DFT results

* WMoCa6O12 (space group R-3): HSE mixing energy relative to Ca3MoO6 and Ca3WO6 in the R-3 structure 1.203 meV per atom